YLuO3 (space group Cm), N substituting for O (site 7 of 9), 1 in 18; DFT-r2SCAN; substitution energy E_sub 5.79 eV
Bi5La3Mg (space group P63/mcm), Ge(Bi) (8-fold site), substitution level 1/20; DFT-r2SCAN; substitution energy E_sub 0.87 eV
V3W (space group P4/mmm), Nb(W), substitution level 1/8; r²SCAN+SOC (remark: doubtful: it includes the strain energy of another functional's geometry); substitution energy E_sub 0.43 eV
wolframite indium niobate, La(Nb), substitution level 1/4; DFT-HSE06 (remark: doubtful: it includes the strain energy of another functional's geometry); substitution energy E_sub 5.44 eV
C2GaNiV4 (space group P-6m2), Al(Ga), substitution level 1/4; PET-OMAD-S (machine-learned potential); substitution energy E_sub 0.04 eV
Mg6ZnGa (space group Fmmm), Au substituting for Mg (next to 2 Ga, 8 Mg and 2 Zn), 1 in 24; r²SCAN+SOC (remark: doubtful: it includes the strain energy of another functional's geometry); substitution energy E_sub -0.92 eV
L12 Rh3Ta, W(Rh), substitution level 1/24; r²SCAN+SOC; substitution energy E_sub 1.34 eV
Pb4Se4SnTe (space group Cm), Al(Pb) (site 2 of 4), substitution level 1/12; DFT-HSE06 (remark: doubtful: it includes the strain energy of another functional's geometry); substitution energy E_sub 0.66 eV
CoCu3Al6 (space group P3m1), Si substituting for Al (site 6 of 6), 1 in 18; WC (remark: doubtful: it includes the strain energy of another functional's geometry); substitution energy E_sub 0.79 eV
Al4BaGa3 (space group P4/mmm), La(Ba), substitution level 1/4; DFT (LDA) (remark: doubtful: it includes the strain energy of another functional's geometry); substitution energy E_sub -0.09 eV
chalcopyrite copper aluminum disulfide, Bi(Cu), substitution level 1/8; DFT-r2SCAN; substitution energy E_sub 3.48 eV
γ′-Ni3Al (space group Pm-3m), Cu substituting for Al, 1 in 8; DFT-PBEsol; substitution energy E_sub 2.17 eV
titanium disilicide (space group C2/c), Pd(Si) (12-fold site), substitution level 1/20; WC (remark: doubtful: it includes the strain energy of another functional's geometry); substitution energy E_sub 0.18 eV
Br2Cl4Cs2V (space group I4/mmm), Rb(Cs), substitution level 1/8; DFT-PBEsol; substitution energy E_sub 0.20 eV
Bi2CaHfO6 (space group R3), Ge(Bi) (site 2 of 2), substitution level 1/6; DFT-r2SCAN; substitution energy E_sub 1.24 eV
AgAlLa4Zn2 (space group R-3m), Si(Al), substitution level 1/4; DFT-r2SCAN; substitution energy E_sub -0.51 eV
Hf2Ti6C5 (space group Cm), Mo substituting for Hf (4-fold site), 1 in 4; DFT-r2SCAN; substitution energy E_sub 0.72 eV
quadruple perovskite CaMn3O12V4, Cr(V), substitution level 1/8; DFT-PBEsol; substitution energy E_sub 1.20 eV
Al2NSc6 (space group Fm-3m), Ga(Al), substitution level 1/8; DFT-HSE06 (remark: doubtful: it includes the strain energy of another functional's geometry); substitution energy E_sub -0.31 eV
Co3Se4 (space group I41/amd), Sb substituting for Se, 1 in 16; DFT (LDA) (remark: doubtful: it includes the strain energy of another functional's geometry); substitution energy E_sub 0.81 eV
defect stannite zinc gallium selenide, Ge(Ga), substitution level 1/10; DFT-r2SCAN; substitution energy E_sub 1.96 eV
NiV3 (space group Pm-3n), Sb(Ni), substitution level 1/8; DFT (LDA) (remark: doubtful: it includes the strain energy of another functional's geometry); substitution energy E_sub 0.56 eV
Hf8Si (space group I4/mmm), Ti(Hf) (next to 10 Hf and 2 Si), substitution level 1/24; MACE-MPA-0 (machine-learned potential); substitution energy E_sub 0.02 eV
Ni4Ti3 (space group R-3), Na(Ni) (14-fold site), substitution level 1/16; SevenNet-0 (machine-learned potential); substitution energy E_sub 2.46 eV